{"formula": "RhAuBi6", "sg": "R-3", "xc": "r2SCAN+rVV10", "CIE 1976 lightness": 86, "redness (a*)": 1, "CIE 1976 b* coordinate": 2, "C*ab": 2}